Relaxed structures from a DFT study of Te on S's site in free-standing monolayer 1T-ZrS2

They can include metastable forms and reference structures, such as a clean host or a free molecule. Learned potentials proposed many of the starting structures, and made any amorphous part.

A slab (S71TeZr36, charge -1, net moment 1 μB), relaxed in HSE06:
108
Lattice="22.0655 0 0 -11.0328 19.1093 0 0 0 19" pbc="T T F"
S 5.5 1.061 7.788
S 9.192 1.06 7.759
S 12.875 1.06 7.765
S 16.564 1.061 7.799
S 3.673 4.244 7.803
S 7.351 4.245 7.77
S 11.034 4.245 7.755
S 14.714 4.244 7.778
S 18.388 4.244 7.811
S -1.834 7.417 7.792
S 1.83 7.417 7.789
S 5.513 7.429 7.771
S 9.192 7.43 7.758
S 12.873 7.43 7.761
S 16.551 7.427 7.776
S -3.677 10.613 7.761
S -0.001 10.611 7.757
S 3.675 10.615 7.76
S 7.354 10.617 7.755
S 11.032 10.618 7.76
S 14.71 10.616 7.756
S -5.519 13.803 7.76
S -1.84 13.8 7.755
S 1.839 13.801 7.757
S 5.517 13.805 7.764
S 9.194 13.806 7.777
S 12.869 13.804 7.775
S -7.366 16.997 7.791
S -3.683 16.987 7.756
S 0 16.986 7.757
S 3.682 16.989 7.764
S 7.362 16.999 7.799
S 11.031 16.987 7.81
S 1.807 1.077 7.886
S 20.254 1.077 7.892
S -0.003 4.211 7.887
Zr 7.353 0.002 9.198
Zr 11.032 0 9.194
Zr 14.71 0.001 9.207
Zr 5.519 3.186 9.229
Zr 9.192 3.184 9.194
Zr 12.871 3.185 9.199
Zr 16.543 3.185 9.24
Zr -3.681 6.373 9.237
Zr 3.68 6.371 9.23
Zr 7.355 6.37 9.195
Zr 11.032 6.369 9.192
Zr 14.708 6.37 9.202
Zr -5.517 9.553 9.197
Zr -1.841 9.552 9.2
Zr 1.839 9.551 9.199
Zr 5.515 9.553 9.194
Zr 9.193 9.554 9.192
Zr 12.87 9.554 9.193
Zr -7.357 12.739 9.196
Zr -3.679 12.739 9.192
Zr -0.001 12.737 9.19
Zr 3.677 12.738 9.195
Zr 7.355 12.739 9.198
Zr 11.032 12.738 9.2
Zr -9.193 15.92 9.235
Zr -5.52 15.924 9.199
Zr -1.841 15.925 9.189
Zr 1.839 15.925 9.193
Zr 5.518 15.924 9.207
Zr 9.192 15.92 9.239
Zr 1.875 3.206 9.296
Zr 20.187 3.206 9.3
Zr -0.001 6.373 9.257
Zr -7.353 19.107 9.256
Zr 7.35 19.106 9.266
Zr 11.032 19.064 9.299
S 7.374 2.117 10.648
S 11.03 2.118 10.629
S 9.197 5.307 10.629
S 12.864 5.308 10.633
S 3.682 8.513 10.649
S 7.356 8.496 10.629
S 11.031 8.492 10.631
S 14.706 8.497 10.632
S -5.513 11.68 10.628
S -1.839 11.685 10.627
S 1.836 11.684 10.628
S 5.511 11.678 10.628
S 9.191 11.672 10.632
S 12.873 11.673 10.632
S -3.672 14.859 10.627
S -0.002 14.862 10.627
S 3.669 14.858 10.632
S -1.835 18.043 10.627
S 1.83 18.042 10.632
S 3.732 2.112 10.695
S 14.687 2.117 10.657
S 18.333 2.113 10.704
S 5.534 5.318 10.654
S 16.529 5.32 10.661
S -1.857 5.362 10.699
S 1.857 5.361 10.695
S -3.683 8.515 10.652
S 0 8.52 10.654
S -7.339 14.847 10.651
S 7.339 14.846 10.656
S 11.033 14.84 10.66
S -9.156 18.005 10.698
S -5.493 18.034 10.653
S 5.491 18.033 10.663
S 9.158 18.005 10.703
Te 0.001 2.123 11.245
